Computed values

one excess H2O in molecular or dissociated (2 OH) form in a-InGaZnO4 with its density lowered to 5.24 g/cm³, at a site beside a void where it rests at charge 0 as two hydroxyls, with O bonded to Zn at 2.04 Å, In at 2.15 Å, In at 2.61 Å, and O bonded to Zn at 1.90 Å, Zn at 2.00 Å
functional: DFT (r2SCAN)
remark: a learned potential made the glass; not checked against measurements, and a related check on crystals missed; one site in one model
energy as two hydroxyls less that as the whole molecule: -0.39 eV

reaction RhH(CO)3⁺(g) → RhH(CO)2(g) + CO⁺(g)
functional: ωB97M-V//ωB97X-D3(BJ)
remark: not checked against measurements
dissociation energy at 0 K: 7.42 eV

Al0.67Sc0.33N (wurtzite), Ga content 16.7% of cation sites, fully relaxed, single Al24Sc16Ga8N48 SQS
functional: DFT-LDA
longitudinal sound speed along c at open circuit: 8.05 km/s

A-lanthanum oxide, oxygen vacancy defect neighboring a lanthanum vacancy defect, charge -2, spin 1/2, on the O site with 4 La at a mean 2.39 Å, about Cs symmetry, nucleus: La with 7 O at 2.35 to 2.71 Å, 3.95 Å from the atom with the most spin, mean of 2 alike
functional: r²SCAN on HSE06 geometries
remark: the isotropic part lacks core polarization
isotropic ¹³⁹La hyperfine coupling a: 12.1 MHz
axial ¹³⁹La hyperfine coupling b (A∥ = a + 2b): 0.33 MHz

interstitial H near the interface of amorphous Al2O3 on amorphous InGaZn4O7, 3.9 Å into the amorphous InGaZn4O7 from interface 2, bonded to 1 O at charge +1, bonded to 1 In + 1 Zn at charge -1
functional: hybrid DFT (HSE06)
remark: one site in one model; its depth differs with its charge
net spin moment (charge state -1): 0.00 μB
length of the H atom's shortest bond, to Zn (charge state -1): 1.765 Å
intrinsic atomic orbital (IAO) charge of the H atom (charge state -1): -0.32 e

YNi12B6 in No. 166, r2SCAN-optimized geometry
functional: r²SCAN+SOC
ballistic conductance per area (across the (0001) plane): 0.573 ×10¹⁵ S/m²
ballistic conductance per area (across the (10-10) plane): 0.519 ×10¹⁵ S/m²
ballistic conductance per area (across the (11-20) plane): 0.510 ×10¹⁵ S/m²
ballistic conductance per area (across the (10-11) plane): 0.540 ×10¹⁵ S/m²

wurtzite zinc oxide in No. 186, boron substituting for zinc
functional: r²SCAN with HSE06 band edges
remark: a further charge may be stable; this method missed its lab check
highest stable charge: 1 e
lowest stable charge: 0.00 e

the gas-phase reaction Si(OEt)4 → SiH(OEt)3 + MeCHO
functional: CCSD(T)//PBE0-D3(BJ)
remark: not checked against measurements
reaction enthalpy at 298 K: 186.0 kJ/mol

LiRuIn2 in No. 225
functional: RPBE
remark: not checked against measurements
electron-phonon coupling constant λ: 0.326
transport electron-phonon coupling constant λ_tr: 0.335
logarithmic average phonon energy ω_log: 11.2 meV

mixed H/I-terminated Si(100)-(2×1), made from the one-H-per-dimer-atom surface by replacing 5.1 H per nm² with I, simulation cell with a 1.18 nm² cross-section parallel to the surface
functional: r²SCAN+rVV10
number of broken back bonds in the cell: 0.0

the reaction AlH(CH3)2Cl* + Cu* → AlH(CH3)Cl* + Cu(CH3)* on Al-terminated θ-CuAl2(001)
functional: harmonic transition-state theory on r²SCAN+rVV10//rev-vdW-DF2
remark: the same calculation in rev-vdW-DF2 missed its lab check on barriers; further bonds break past the saddle
log10 of the backward rate constant in s⁻¹ (300 °C, per site at unit coverages): 4.2

amorphous In-Ga-Zn oxide (In:Ga:Zn = 1:2:1), Zn atom (neighbours O at 1.90, 1.94 and 1.99 Å; nearest metal Zn at 2.91 Å; 1.95 Å from the defect) at an O vacancy holding one H (charge 0; as H on metal; the missing O was bonded to 2 In, 1 Ga and 1 Zn; nearest metals In at 1.7 Å, Zn at 1.9 Å, Ga at 2.5 Å, In at 2.7 Å and Zn at 3.9 Å)
functional: HSE06 on r²SCAN geometries
remark: a learned potential made the glass; this form is never the stable one in HSE06
net s spin on the atom (in its PAW sphere): 0.040 electrons
net p spin on the atom (in its PAW sphere): 0.044 electrons
net d spin on the atom (in its PAW sphere): 0.007 electrons

e + MoF2Cl4 → Cl + MoF2Cl3+ + 2e (dissociative ionization, gas phase)
functional: r²SCAN-D4//ωB97X-D3(BJ)
remark: not checked against measurements
thermochemical threshold energy at 0 K: 10.94 eV

gaseous MnCp, name: (cyclopentadienyl)manganese
functional: ωB97X-D3(BJ)
zero-point energy: 2.274 eV

amorphous In-Ga-Zn oxide (In:Ga:Zn = 4:1:1), O atom (neighbours Ga at 1.92 Å (which has 6 O), Zn at 1.95 Å (4 O), In at 2.04 Å (6 O); 3.36 Å from the defect) at an O vacancy holding two H (charge 0; as two H on metals; the missing O was bonded to 3 In and 1 Zn; nearest metals In at 2.1 Å, In at 2.1 Å, In at 2.1 Å, In at 3.3 Å and In at 3.8 Å)
functional: DFT (r2SCAN)
remark: not checked against measurements; a learned potential made the glass; includes a lasting rearrangement of the glass; with the core hole its sign may differ
initial-state O 1s binding-energy shift (relative to its element's mean in the defect-free film): -0.30 eV
initial-state O 1s binding-energy shift (relative to the same atom without the defect): -0.58 eV

Sc,Ta co-doped antipolar orthorhombic Pbca Hf0.5Zr0.5O2 with 12.5% Sc and 12.5% Ta on the cation sites, fully relaxed, single Hf12Zr12Sc4Ta4O64 SQS
functional: HSE06 on r²SCAN+rVV10 geometries
remark: not checked against measurements
energy relative to the polar Pca21 phase: -9.9 meV per formula unit

isolated neutral As–Lu diatomic system, zero of energy at infinitely separated atoms, lowest electronic state obtained
functional: scalar-relativistic ωB97M-V
remark: not checked against measurements
interaction energy (1.4 Å apart): 30.75 eV
interaction energy (1.5 Å apart): 19.78 eV
interaction energy (1.6 Å apart): 12.45 eV
interaction energy (1.8 Å apart): 3.804 eV
interaction energy (2 Å apart): -0.276 eV
interaction energy (2.2 Å apart): -1.887 eV

second transition state for Si–N bond breaking in aqueous silicon nitride etching by H2O with the aid of H2SO4 (cluster model SiF3-N(SiH3)2), 3 further explicit waters, etchant at 1 mol/L, its parts already together, associative path; at this point: H transfer
functional: ωB97M-V/SMD//B3LYP-D4
Si-N Wiberg bond order (bond to the leaving group): 0.61
intrinsic atomic orbital charge on the central Si: 1.97 e
intrinsic atomic orbital charge on the leaving N: -1.22 e

decomposition step of surface-bound cyclic CH(CH2CH3)CH2CH2CH2CH2 to cyclic C(CH2CH3)CH2CH2CH2CH2 plus adsorbed H on Ru(10-15)
functional: r²SCAN+rVV10//rev-vdW-DF2
remark: the same calculation in rev-vdW-DF2 missed its lab check
activation barrier from the adsorbed reactant: 0.48 eV
energy of the transition state relative to the gas-phase reactant: -0.90 eV

wurtzite aluminum nitride, nitrogen antisite on the aluminum site, charge -2, spin 1, about Cs symmetry, nucleus: Al with 4 N at 1.88 to 1.90 Å, 5.41 Å from the atom with the most spin, mean of 2 alike
functional: DD-PBE0 on HSE06 geometries
remark: the sign means little, as η is near 1
quadrupole coupling eQVzz/h of ²⁷Al: -2.55 MHz

CH3Cl on the (111) surface of nickel
functional: rev-vdW-DF2
remark: this method missed its lab check on binding energies
harmonic free energy of adsorption at 10 Pa (200 °C): 0.60 eV
harmonic free energy of adsorption at 10 Pa (300 °C): 0.81 eV
harmonic free energy of adsorption at 10 Pa (400 °C): 1.01 eV

amorphous In-Ga oxide (In:Ga = 1:1), O atom (of a hydroxyl; neighbours Ga at 1.90 Å (which has 4 O), In at 2.28 Å (6 O), In at 2.56 Å (7 O); H at 0.979 Å; 0.98 Å from the defect) at interstitial H (charge +1; as a hydroxyl; nearest metals Ga at 2.4 Å, In at 2.7 Å, Ga at 3.0 Å, Ga at 3.0 Å and In at 3.1 Å), 1 eV broadening, energy scale calibrated to ZnO's measured peak
functional: r²SCAN with half a core hole
remark: not checked against measurements; a learned potential made the glass
peak cross-section of the O K-edge absorption (1st of 3 peaks): 0.75 Mb
peak cross-section of the O K-edge absorption (2nd of 3 peaks): 1.31 Mb
peak cross-section of the O K-edge absorption (3rd of 3 peaks): 0.96 Mb

gaseous Ga(NHMe)⁺, doublet, cation of: (methylamido)gallium
functional: ωB97X-D3(BJ)
zero-point energy: 1.389 eV
lowest harmonic wavenumber: 121 cm-1
highest harmonic wavenumber: 3476 cm-1

isolated neutral H–He diatomic system, zero of energy at infinitely separated atoms, lowest electronic state obtained
functional: scalar-relativistic MP2
remark: not checked against measurements
interaction energy (0.6 Å apart): 6.400 eV
interaction energy (0.7 Å apart): 4.722 eV
interaction energy (0.8 Å apart): 3.562 eV
interaction energy (0.9 Å apart): 2.704 eV
interaction energy (1 Å apart): 2.051 eV
interaction energy (1.1 Å apart): 1.551 eV